Computed values

[LDA (VWN)] orthorhombic Ni3Co3WTa (Amm2, No. 38): DOS within ~0.2 eV of EF = 0.521 states/eV per atom
[DFT (PBEsol)] monoclinic Ni2Se3 (P2_1/m, No. 11): DOS within ~0.2 eV of EF = 0.664 states/eV per atom
[DFT (LDA)] W2Mo3 (C2/m): DOS within ~0.2 eV of EF = 0.547 states/eV per atom
[DFT (PBEsol)] IrNiSi4 (R-3m), -0.8% uniaxial strain along [0001]: DOS within ~0.2 eV of EF = 0.230 states/eV per atom, strain energy = 0.640 meV/atom, σ_uniaxial (tensile > 0) = -1.705 GPa
[DFT (PBEsol)] hexagonal GaV3 (P6_3/mmc, No. 194), at the lattice parameters of V3Sn: DOS within ~0.2 eV of EF = 1.558 states/eV per atom, near-EF spin polarization = -5.64 %, maximum site-projected spin moment = 0.292 μB
[LAK] WC-type ZrTe, uniaxial strain ∥ [11-20]: +2.4%: DOS within ~0.2 eV of EF = 0.134 states/eV per atom
[r2SCAN+rVV10] Cr2Pt2AgAu3 (Fmmm): DOS within ~0.2 eV of EF = 0.497 states/eV per atom, near-EF spin polarization = 75.02 %, maximum site-projected spin moment = 3.804 μB
[r2SCAN-L] tetragonal Al3Ru2 (I4/mmm, No. 139), uniaxial strain ∥ [100]: +1.5% (remark: doubtful: the average over energy may be far from the value at the Fermi level itself, and can even change the other way): DOS within ~0.2 eV of EF = 0.249 states/eV per atom
[DFT (r2SCAN)] tetragonal NbGe2 (I4/mmm, No. 139), (001) biaxial strain, ε∥ = +1.5%, ε⊥ = 0: DOS within ~0.2 eV of EF = 0.309 states/eV per atom, mean Fermi velocity ⟨vF⟩ = 7.227 10⁵ m/s, strain energy = 8.041 meV/atom, average in-plane stress (tensile positive) = 5.046 GPa
[DFT (PBEsol)] orthorhombic VTi3N4 (Cmmm, No. 65), (001) biaxial strain, ε∥ = -2.25%, ε⊥ = 0: DOS within ~0.2 eV of EF = 0.435 states/eV per atom, strain energy = 22.97 meV/atom, average in-plane stress (tensile positive) = -18.93 GPa
[DFT (PBEsol)] orthorhombic NiPd3Fe3Mn (Pmm2, No. 25), biaxially strained by +0.8% in the (001) plane (remark: doubtful: the average over energy may be far from the value at the Fermi level itself, and can even change the other way): DOS within ~0.2 eV of EF = 0.697 states/eV per atom
[PBEsol+U] orthorhombic CuLu2N3 (Immm, No. 71), at the lattice parameters of La2CuN3: DOS within ~0.2 eV of EF = 0.536 states/eV per atom